[HSE06] Sc3CoAl3Sn2 (#157), neutral antisite Sn on the Sc sublattice, pure-element reservoirs, 27-atom supercell (remark: doubtful: it includes the strain energy of another functional's geometry): defect formation energy = 2.75 eV
[WC] Ba2Rh (P-3m1), neutral C interstitial, 36-atom cell, Ba-rich (remark: doubtful: it includes the strain energy of another functional's geometry): defect formation energy = -0.11 eV
[HSE06] Mn3TeO8 (#3), neutral interstitial Li atom, pure-element reservoirs, 24-atom supercell (remark: doubtful: it includes the strain energy of another functional's geometry): defect formation energy = -2.83 eV
[HSE06] MnPd6In (#123), neutral In monovacancy, pure-element reservoirs, 32-atom supercell (remark: doubtful: it includes the strain energy of another functional's geometry): defect formation energy = 3.52 eV
[SevenNet-0 (machine-learned potential)] CdHgZn2S4 (#6), neutral antisite Cd on the Zn sublattice (site 2 of 2), pure-element reservoirs, 32-atom supercell: defect formation energy = 0.25 eV
[rVV10] Hf3ZrS7Te (Pm), neutral Zr-on-Hf antisite (next to 4 S), 24-atom cell, from the pure elements: defect formation energy = -0.09 eV
[rVV10] Hf3Zr2S8Te2 (#164), neutral antisite S on the Te sublattice, pure-element reservoirs, 45-atom supercell: defect formation energy = -1.32 eV
[r2SCAN] MgZn5S3Te3 (#156), neutral Zn monovacancy (site 4 of 5), pure-element reservoirs, 36-atom supercell: defect formation energy = 2.32 eV
[r²SCAN+D3(BJ)-ATM] Mg3Zn4O7 (#12), neutral antisite Mg on the Zn sublattice (site 1 of 2), pure-element reservoirs, 42-atom supercell: defect formation energy = -2.96 eV
[r²SCAN-L] Ba2AlNbO6 (#123), neutral Nb monovacancy, pure-element reservoirs, 40-atom supercell (remark: doubtful: it includes the strain energy of another functional's geometry): defect formation energy = 13.92 eV
[r2SCAN] MgLa2MoO6 (#148), neutral La monovacancy, pure-element reservoirs, 30-atom supercell: defect formation energy = 5.14 eV
[PET-MAD-S 1.6 (machine-learned potential)] Au2Cu4Sn5Bi (#156), neutral Au monovacancy (site 1 of 2), pure-element reservoirs, 36-atom supercell: defect formation energy = 1.08 eV
[r2SCAN] La3TiPd12 (#123), neutral Pd monovacancy (site 5 of 5), pure-element reservoirs, 32-atom supercell: defect formation energy = 1.64 eV
[r2SCAN] Ca2ScAg3 (P4/mmm), neutral Sc interstitial, 24-atom cell, from the pure elements: defect formation energy = 2.78 eV
[HSE06] Pt9Sn2Bi (P4/mmm), neutral Bi-on-Pt antisite (site 4 of 4), 24-atom cell, from the pure elements (remark: doubtful: it includes the strain energy of another functional's geometry): defect formation energy = 2.23 eV
[PET-OMat-S (machine-learned potential)] Fe5CoGe6 (#10), neutral Fe monovacancy (site 2 of 4), pure-element reservoirs, 24-atom supercell: defect formation energy = 0.67 eV